DFT results

a (001) superlattice of perovskite CaTiO3 and CaHfO3 (1 and 1 cation planes in turn, stress-free, space group P21, pseudocubic axes a ≤ b) was studied in PBEsol on r2SCAN+rVV10 geometries (remark: not checked against measurements), where its site-averaged aa component of the Hf Born effective charge tensor equals 5.57 e, its avg. Hf Born effective charge (BEC, bb component) equals 5.68 e, its average Born effective charge of Hf along the c axis equals 6.38 e, its site-averaged aa component of the O Born effective charge tensor equals -2.76 e, its avg. O Born effective charge (BEC, bb component) equals -2.79 e and its average Born effective charge of O along the c axis equals -2.84 e.